formula	symmetry	system	theory	remark	result
amorphous gallium-zinc oxide (1:1 Ga:Zn)	-	O atom (bonded to 2 Ga and 1 Zn at 1.85 to 2.07 Å), melt-quench model no. 3, without defects	r2SCAN with semicore states	such values missed their lab check; a learned potential made the glass	oxygen-17 quadrupolar coupling C_Q 4.70 MHz
amorphous SiO2 with 4.1 OH per nm²	-	band of the bend of OH bonded to Si (mixed with the motion of the slab's own bonds; Si-O stretch of OH bonded to Si; the 2nd highest in wavenumber of 3 such; one mode per cell) at the reacting site before the step O-H* + Hf(NEtMe)4 → O-Hf(NEtMe)3* + HNEtMe, 1.5 nm² cell	DFT-PBEsol	such values missed their lab check in r2SCAN+rVV10; one small patch, and a learned potential made the glass; less sure, as it couples to atoms that were held	harmonic wavenumber 853 1/cm
diamond-cubic Ge	Fd-3m	interstitial C, at the measured lattice, charge +1, spin 1/2, about C2v symmetry, nucleus: Ge with 4 Ge at 2.39 to 2.45 Å, 3.53 Å from the atom with the most spin, mean of 2 alike	r2SCAN on HSE06 geometries	the isotropic part lacks core polarization	isotropic ⁷³Ge hyperfine constant -14.0 MHz; uniaxial part (A∥ − A_iso)/2 of the Ge-73 hyperfine tensor -2.56 MHz
amorphous In-Ga-Zn-O (In:Ga:Zn = 2:1:2)	-	In atom (bonded to 6 O; 3.66 Å from the defect) at an O vacancy holding one H (charge +1; as H on metal; the missing O was bonded to 1 Ga and 3 Zn; nearest metals Zn at 2.0 Å, Zn at 2.2 Å, Ga at 2.3 Å, Zn at 2.7 Å and Zn at 3.3 Å)	LAK on r2SCAN geometries	such values missed their lab check, which had only other elements; a learned potential made the glass	¹¹⁵In quadrupolar coupling constant C_Q 193 MHz
an O vacancy with added S near the interface of amorphous Al2O3 on amorphous InGaZnO4	-	0.7 Å into the amorphous InGaZnO4 from interface 2	TASK	one site in one model; shallow levels aren't counted; the passivant doesn't stay bonded at the defect; includes a wider rearrangement of the stack; a more oxidized form may be more stable; its depth differs with its charge	q(E_F = E_VBM), a-InGaZnO4 6 e
BN	F-43m	interstitial B, net spin 0 μB at charge +1 and 1 μB at charge 0, in a metastable form at charge +1	DD-r2SCAN	such values missed their lab check	reorganisation energy λ for q = +1, starting at the q = 0 equilibrium geometry 1.10 eV; reorganisation energy λ for q = 0, starting at the q = +1 equilibrium geometry 2.55 eV
amorphous In-Ga-Zn-O (In:Ga:Zn = 5:1:6)	-	In atom (neighbours O at 2.01, 2.05, 2.25 and 2.54 Å; nearest metal In at 3.24 Å; 2.13 Å from the defect) with the most spin in its sphere at an O vacancy (charge +1; the missing O was bonded to 2 In and 2 Zn; nearest metals Zn at 2.1 Å, In at 2.1 Å, Zn at 2.2 Å, In at 2.3 Å and Ga at 3.7 Å)	LAK on r2SCAN geometries	a learned potential made the glass; the structure isn't a minimum in HSE06; it may ionize in a larger cell; this form is never the stable one in HSE06	local s spin magnetization inside the PAW sphere 0.086 electrons; α minus β p-electron population in the atom's PAW sphere 0.063 electrons; on-site d spin population (PAW sphere) 0.007 electrons
bare Al(111)	-	O atom (bonded to H and C, and to Al of the surface) of intact adsorbed HCOOH, coverage 0.91 per nm²	r2SCAN ΔSCF on r2SCAN+rVV10 geometries	its lab check passed, but had no case like this	BE(O 1s) relative to the Fermi edge with single-line experimental calibration 533.30 eV
am-Ga2O3	-	O atom (neighbours Ga at 1.84 Å (which has 4 O), Ga at 1.86 Å (4 O), Ga at 1.98 Å (3 O); 2.16 Å from the defect) at an O vacancy (charge 0; the missing O was bonded to 3 Ga; nearest metals Ga at 1.4 Å, Ga at 1.6 Å, Ga at 2.3 Å, Ga at 3.1 Å and Ga at 3.6 Å)	r2SCAN ΔSCF	not checked against measurements; a learned potential made the glass	O 1s binding energy relative to the average for oxygen in the defect-free film 0.74 eV
substitutional silicon defect (Si_C) near the SiO2-on-SiC interface (4H polytype, (1-100) plane)	-	5.6 Å past interface 1 into 4H-SiC, position bonded to 4 silicon atoms	HISS	one site in one model; the same calculation in HSE06 missed its lab check	ε(+2/+1) − E_VBM, 4H-SiC 0.03 eV; ε(+1/0) − E_VBM, 4H-SiC 0.61 eV
cubic NiAl (nickel monoaluminide)	Pm-3m	Be impurity, Δμ_i ≤ 0 and vacancy E_f ≥ 0 as the only bounds on the rich limits, no limits from other compounds	RPBE on r2SCAN geometries	the same calculation in r2SCAN missed its lab check; this route is in doubt	activation energy for Ni-vacancy-mediated diffusion at equilibrium under Ni-rich conditions, referenced to the most stable site 5.06 eV; equilibrium E_a for Al-vacancy-assisted diffusion from the ground-state site, Ni-rich 2.57 eV; equilibrium E_a for Ni-vacancy-assisted diffusion from the ground-state site, Al-rich 2.17 eV; activation energy for Al-vacancy-mediated diffusion at equilibrium under Al-rich conditions, referenced to the most stable site 3.84 eV
(001)-oriented monoclinic ZrO2 after surface hydroxylation (7.5 × 10¹⁴ OH/cm² in bridging sites)	-	N atom (in C8H26HfN4; bonded to H, 2 C and Hf; donating an H bond to O) of reacted Hf(NMe2)4 (turned into C8H26HfN4 (with H2 from the slab, on O)), surface coverage 0.93 nm⁻²	r2SCAN ΔSCF on r2SCAN+rVV10 geometries	its lab check passed, but had no case like this; other products may be lower	N 1s core ionization energy (relative to the vacuum level of the surface with no adsorbate, calibrated using one experimental peak) 404.54 eV
hexagonal lanthanum oxide	-	substitutional Fe on the La site (FeLa), total spin moment of 4 μB in the -1 charge state and 3 μB in the -2 charge state	DFT-r2SCAN	it has rearranged away from the named sites; such values missed their lab check	reorganisation energy λ for q = -1, starting at the q = -2 equilibrium geometry 1.61 eV
sphalerite-type Al0.75Sc0.25N with Ca and Zr occupying 8.33% and 8.33% of the cation sublattice, respectively	-	relaxed lattice parameters and positions (zero stress), one Al28Sc12Zr4Ca4N48 SQS, no configurational averaging	r2SCAN+rVV10	not checked against measurements	ΔE relative to wurtzite 126.9 meV per formula unit
Zn at the (21-31) twin boundary in hcp Ru	-	one solute atom per 0.93 nm²	DFT-r2SCAN	this method missed its lab check	E_seg,min (from a bulk Ru substitutional site, negative if bound) -0.63 eV
SiH3 adsorbed on Si-terminated IrSi(011) (axes b < a < c) precovered with 8.9 CH3 per nm²	-	A = 1.57 nm²	rev-vdW-DF2	the layer has a lower arrangement that the search missed	shortest Si–Ir bond length between adsorbate and surface 2.32 Å; shortest H–Ir bond length between adsorbate and surface 1.70 Å; longest Si-H bond length in the adsorbate 1.75 Å
gaseous SiCl2(NMe2)2	-	name: dichlorobis(dimethylamino)silane	binary-encounter-Bethe (BEB) theory on Hartree-Fock orbitals with an ωB97M-V threshold	this method missed its lab check	σ_max (total electron-impact ionization) 23.9 Å²
cubic In4AsP3	P-43m	Ar at an interstitial site (Ar_i), ordered alloy	r2SCAN+rVV10	-	Bader charge on Ar for defect charge state q = +2 -0.07 e; Bader charge on Ar for defect charge state q = 0 -0.14 e
monoclinic HfO2	P21/c	Ca on Hf's site next to interstitial H, net spin 1 μB at charge 0 and 0 μB at charge -1	HISS	one charge is never the lowest (negative U); such values missed their lab check	vertical emission energy for recombination of a conduction band electron with the defect in charge state 0 3.79 eV
amorphous In-Ga-Zn oxide (In:Ga:Zn = 2:1:1)	-	O atom (bonded to 2 In and 1 Ga; 3.82 Å from the defect) at interstitial H (charge +1; as a hydroxyl; nearest metals Ga at 2.3 Å, In at 2.6 Å, In at 2.8 Å, Ga at 3.1 Å and In at 3.2 Å)	LAK on r2SCAN geometries	such values missed their lab check; a learned potential made the glass; includes a lasting rearrangement of the glass	oxygen-17 quadrupolar coupling C_Q 4.67 MHz
substitutional Zr at the Mo site 2.3 Å below the Mo/Si-terminated (110) surface of tetragonal MoSi2	-	-	BEEF-vdW on rescaled rev-vdW-DF2 geometries	the same calculation in rev-vdW-DF2 missed its lab check on pure metals	energy to replace one molybdenum atom with zirconium using the elemental solids as reservoirs 0.94 eV; energy of the impurity at this site relative to the same kind of site 4.6 Å deep (negative means more stable here) -0.13 eV
sphalerite-type ZnO with Na and Al occupying 8.33% and 8.33% of the cation sublattice, respectively	-	relaxed lattice parameters and positions (zero stress), one Zn40Na4Al4O48 SQS, no configurational averaging	HSE06 on r2SCAN+rVV10 geometries	this method missed its lab check	computed energy band gap (counting any defect levels) 2.3 eV
wurtzite zinc oxide	-	Ga-Cu pair (GaZn–CuZn), charge-state-specific ground-state geometry	DD-r2SCAN	not checked against measurements	lowest principal elastic dipole moment at charge +1 and E_F = E_v (positive sign: defect expands the lattice) -1.1 eV; intermediate principal value of the elastic dipole tensor (positive = expansive) for charge state +1, Fermi level at the VBM 1.2 eV; largest elastic dipole eigenvalue at charge +1, Fermi energy at the valence-band maximum (positive if the lattice expands) 2.3 eV
the aqueous cleavage of the Si-N bond of Si(NH2)3-NH2 (a cluster model of silicon nitride) by NH3	-	3 further explicit waters, etchant at 1 mol/L, associative path	ωB97M-V/C-PCM//B3LYP-D4	this method missed its lab check	Gibbs free energy change for forming the third intermediate (adduct) from the isolated reactants at 25 °C 68.4 kJ mol⁻¹; Gibbs free energy change from the separated reactants to the product complex at 25 °C 18.5 kJ mol⁻¹